DFT results

Formula	Symmetry	System	Functional	Theoretical energy band gap [eV]	measured
SnSi₂Ge₃	Imm2, No. 44	uniaxially strained by +1% along [001], zero transverse strain	HSE06@PBE	0.84	-
SiGe3O8	C2	-	DFT (r2SCAN)	4.58	-
zirconium sulfide ZrS₂	P6₃/mmc, No. 194	-	TPSS	0.00	ZrS2 (P-3m1): band gap 1.68 eV (n-type)
sodium lithium iron oxide Na₃LiFe₄O₈	P1, No. 1	-	DFT (r2SCAN)	2.60	-